First-principles data

r²SCAN gives PdAu₄Zn₃ intermetallic (space group I4/mmm, No. 139) a permittivity at 633 nm (ε1) of -15 and a permittivity at 633 nm (ε2) of 11.
r²SCAN gives SrPd₄Au₈ intermetallic (space group I4/mmm, No. 139) a permittivity at 633 nm (ε1) of -3.8 and a permittivity at 633 nm (ε2) of 14.
r²SCAN gives Ca₂CuZn₃ intermetallic (space group Fmmm, No. 69) a permittivity at 633 nm (ε1) of -14 and a permittivity at 633 nm (ε2) of 6.2.
r²SCAN predicts that HoCo2Si2 (space group I4/mmm) has a permittivity at 633 nm (ε1) of -3.0 and a permittivity at 633 nm (ε2) of 15.
r²SCAN predicts that RhPtSb4 (space group P21/c) has a permittivity at 633 nm (ε1) of 16 and a permittivity at 633 nm (ε2) of 28.
r²SCAN gives Y2Mg3Ga2 (space group C2/m) a permittivity at 633 nm (ε1) of -4.5 and a permittivity at 633 nm (ε2) of 18.
r²SCAN gives Zr3Zn4Ga2 (space group C2/m) a permittivity at 633 nm (ε1) of 4.5 and a permittivity at 633 nm (ε2) of 20.
r²SCAN gives La2GeSi3 (space group Pmm2) a permittivity at 633 nm (ε1) of -9.5 and a permittivity at 633 nm (ε2) of 16.
r²SCAN predicts that ThPtAs (space group P3m1) has a permittivity at 633 nm (ε1) of 8.1 and a permittivity at 633 nm (ε2) of 20.
r²SCAN gives TiCoNi2 (space group P4/mmm) a permittivity at 633 nm (ε1) of 4.2 and a permittivity at 633 nm (ε2) of 61.
r²SCAN predicts that scandium zirconium nickel telluride (Sc₃Zr₃NiTe₂) (space group P6̄2m, No. 189) has a permittivity at 633 nm (ε1) of -0.33 and a permittivity at 633 nm (ε2) of 16.
r²SCAN gives Ti3PdN (space group Imma) a permittivity at 633 nm (ε1) of 2.9 and a permittivity at 633 nm (ε2) of 21.